First-principles data

When Rb2BaNb2O7 (C2/m, no. 12) is calculated with DFT-r2SCAN, the energy above hull is 0.0 meV/atom, the cohesive energy is 5.88 eV/atom and the density is 5.41 g/cm³.
We ran r²SCAN+U on PbV6O11 (C2/m, no. 12) and found that its mean Bader charge (Pb) is 1.45 e, its mean Bader charge (V) is 2.04 e and its mean Bader charge (O) is -1.24 e.
When FrLiCmO3 (Cmcm, no. 63) is calculated with DFT-HSE06, the calculated least direct gap is 0.70 eV.
We ran DFT-HSE06 on Na2CrTi2Se6 (P-1, no. 2) and found that its calculated band gap is 1.17 eV.
We ran DFT-r2SCAN on PtZn5 (P-62m, no. 189) and found that its interband ε2 (3 eV) is 18 and its interband ε2 (5 eV) is 5.3.
We ran r²SCAN+U on MnSb2O6Te (C2/c, no. 15) and found that its field gradient Vzz (Mn) is 10.8 ×10²¹ V/m², its field gradient's asymmetry (Mn) is 0.86, its quadrupole coupling size (Mn) is 85.9 MHz, its highest NQR line (Mn) is 23.3 MHz, its field gradient Vzz (Sb) is -35.3 ×10²¹ V/m² and its field gradient's asymmetry (Sb) is 0.10.
We ran r²SCAN+SOC on Ga(SO4)F (P-1) and found that its valence spin splitting is 0.00 meV, its valence spin splitting coefficient α is 0.00 eV Å, its conduction spin splitting is 0.00 meV and its conduction spin splitting coefficient α is 0.00 eV Å.
We ran DFT-r2SCAN on Pt2ZnGa3 (Pmc21) and found that its states at the Fermi level per eV per atom of its element (Pt 5d) is 0.15, its states at the Fermi level per eV per atom of its element (Zn 3d) is 0.005, its states at the Fermi level per eV per atom of its element (Ga 4s) is 0.046 and its states at the Fermi level per eV per atom of its element (Ga 4p) is 0.16.
When Ti3Pd2Cu2As4 (Pm, no. 6) is calculated with DFT-r2SCAN, the net moment is 0.00 μB/atom.
We ran r²SCAN+rVV10 shifted to the HSE06 gap on LaHP2O7·3H2O (Aea2, no. 41) and found that its refractive index at 589 nm (along a) is 1.60, its refractive index at 589 nm (along b) is 1.57 and its refractive index at 589 nm (along c) is 1.58.
When GdAsS (Pnma, no. 62) is calculated with DFT-r2SCAN, the quadrupole coupling size (As) is 227 MHz, the highest NQR line (As) is 115 MHz, the field gradient Vzz (S) is -2.39 ×10²¹ V/m², the field gradient's asymmetry (S) is 0.21, the quadrupole coupling size (S) is 4.01 MHz and the highest NQR line (S) is 2.02 MHz.
We ran DFT-r2SCAN on CaNi3AlB (P6/mmm, no. 191) and found that its field gradient Vzz (Ni) is 1.19 ×10²¹ V/m², its field gradient's asymmetry (Ni) is 0.88, its quadrupole coupling size (Ni) is 4.66 MHz, its highest NQR line (Ni) is 2.61 MHz, its field gradient Vzz (Al) is -2.56 ×10²¹ V/m² and its field gradient's asymmetry (Al) is 0.00.
When K2Cd2IrO6 (C2/m) is calculated with DFT-r2SCAN, the distance to the next valence band of its spin is 0.17 eV.
When Ca3Ga3Ge2 (Cmcm, no. 63) is calculated with DFT-r2SCAN, the volume is 23.3 Å³/atom.
We ran DFT-r2SCAN on EuCuSb (P63/mmc, no. 194) (remark: metallic, and in good metals electrons carry most of the heat) and found that its electronic thermal conductivity by Wiedemann Franz at 300 K (PBEsol) is 22 W/(m K), its bulk over shear modulus is 1.50, its longitudinal sound speed is 3.74 km/s, its transverse sound speed is 2.22 km/s, its mean sound speed is 2.46 km/s, its Debye temperature is 252 K and its minimum lattice thermal conductivity is 0.54 W/(m K).
We ran DFT-r2SCAN on TiRuP (Pnma) and found that its interband ε2 (3 eV) is 18 and its interband ε2 (5 eV) is 11.
When NbTeS4 (P-1, no. 2) is calculated with r²SCAN+rVV10, the volume is 24.0 Å³/atom.
When La2NiGe2 (C2/m, no. 12) is calculated with DFT-r2SCAN, the energy of formation is -0.80 eV/atom.
When RbRe2O2F9 (P2/c) is calculated with r²SCAN+rVV10 shifted to the HSE06 gap, the onset of direct absorption at 1 per μm is 3.26 eV, the calculated onset above band gap is 0.13 eV, the onset of direct absorption at 10 per μm is 6.73 eV, the direct absorption at 589 nm is 0.00 per μm and the efficiency of an ideal solar cell 0.5 μm thick by direct absorption is 1.4 %.
We ran DFT-r2SCAN on RhB (Pnma, no. 62) and found that its reflectance (450 nm) is 54 %, its reflectance (550 nm) is 56 %, its reflectance (633 nm) is 57 % and its reflectance (650 nm) is 58 %.
When YMg4Zn2 (P42/mnm, no. 136) is calculated with DFT-r2SCAN, the reflectance (450 nm) is 61 %, the reflectance (550 nm) is 70 %, the reflectance (633 nm) is 74 % and the reflectance (650 nm) is 74 %.
We ran r²SCAN+rVV10 on Sr3CaLa2Te6 (C2/m) and found that its electrons per atom (filled shells, La 5d) is 2.2, its electrons per atom (filled shells, La 4f) is 0.2, its band centre from the Fermi level (filled shells, La 4f) is -2.63 eV, its electrons per atom (filled shells, Te 5s) is 1.7, its band centre from the Fermi level (filled shells, Te 5s) is -12.09 eV and its electrons per atom (filled shells, Te 5p) is 5.0.
When La3RhIn3Ge2 (P-62m, no. 189) is calculated with DFT-r2SCAN, the states at the Fermi level per eV per atom of its element (Ge 4p) is 0.089.
We ran r²SCAN+SOC on AuSbSe (Pca21, no. 29) and found that its valence spin splitting is 88 meV and its conduction spin splitting is 15 meV.
We ran DFT-r2SCAN on Pd9In2Sb (P4/mmm) and found that its reflectance (450 nm) is 62 %, its reflectance (550 nm) is 65 %, its reflectance (633 nm) is 65 % and its reflectance (650 nm) is 66 %.
We ran DFT-r2SCAN on Ca5Au2Ga2 (Cmce) and found that its states at Fermi level with spin-orbit coupling is 0.66 per eV per atom.
When CsTi2Br7 (P21/m, no. 11) is calculated with r²SCAN+U+rVV10, the mean Bader charge (Cs) is 0.87 e, the mean Bader charge (Ti) is 1.79 e and the mean Bader charge (Br) is -0.64 e.
We ran DFT-r2SCAN on Ca3Hf2TiAs6 (C2/m, no. 12) and found that its states at the Fermi level is 0.15 per eV per atom.
When Y2Rh5Sb2 (P4/mmm, no. 123) is calculated with DFT-r2SCAN, the volume is 19.0 Å³/atom.
When Y2Ti2Ge2N (I4/mmm) is calculated with DFT-r2SCAN, the magnetisation is 0.24 T and the spin polarisation at Fermi level is 32 %.
When BaSbF5 (Pbcm, no. 57) is calculated with DFT-r2SCAN, the electrons per atom (filled shells, Ba 5p) is 6.0, the band centre from the valence band top (filled shells, Ba 5p) is -10.11 eV, the electrons per atom (filled shells, Sb 5s) is 1.6, the band centre from the valence band top (filled shells, Sb 5s) is -5.04 eV, the electrons per atom (filled shells, Sb 5p) is 1.2 and the band centre from the valence band top (filled shells, Sb 5p) is -3.61 eV.
When NiPt2 (I41/amd) is calculated with DFT-r2SCAN, the energy of formation is -0.08 eV/atom.